DFT results

| Crystal | Case | Theory | Remark | Result |
|---|---|---|---|---|
| α-cristobalite SiO₂(101) with 4.9 Q³ silanols/nm² | N atom (in C7H12HfN; bonded to 2 C and Hf; accepting an H bond from O) of the adsorbed product of the step O-Hf(C5H5)(NMe2)2* + H2 → O-HfH(C5H5)(NMe2)* + HNMe2 (earlier: HfCp(NMe2)3 binds at O-H and loses NMe2 as HNMe2), coverage = 0.61/nm2 | r²SCAN ΔSCF on r²SCAN+rVV10 geometries | not checked against measurements; the product may have lower forms | core-level N 1s binding-energy shift (relative to N bonded to 2 C and Hf in gaseous HfCp(NMe2)3, a mean over 3 such atoms) 0.86 eV; initial-state part of the N 1s shift (relative to N bonded to 2 C and Hf in gaseous HfCp(NMe2)3, a mean over 3 such atoms) 1.35 eV; final-state (screening) part of the N 1s shift (relative to N bonded to 2 C and Hf in gaseous HfCp(NMe2)3, a mean over 3 such atoms) -0.49 eV |
| hydroxylated monoclinic HfO2(-111), with 2.3 terminal OH and 2.3 bridging OH per nm² | N atom (in C12H29N3Ta; bonded to C and Ta, and to Hf of the surface) of the adsorbed product of the step O-H* + Ta(NtBu)(NEt2)3 → O-Ta(NtBu)(NEt2)2* + HNEt2, coverage 0.76 per nm² | r²SCAN ΔSCF on r²SCAN+rVV10 geometries | not checked against measurements; the product may have lower forms | core-level N 1s binding-energy shift (relative to N bonded to C and Ta in gaseous Ta(NtBu)(NEt2)3) -0.11 eV; initial-state part of the N 1s shift (relative to N bonded to C and Ta in gaseous Ta(NtBu)(NEt2)3) 0.96 eV; final-state (screening) part of the N 1s shift (relative to N bonded to C and Ta in gaseous Ta(NtBu)(NEt2)3) -1.07 eV |